Formula	Space group	Method	Atomic volume [Å³/atom]
Al3BP4	P-43m	DFT-r2SCAN	18.1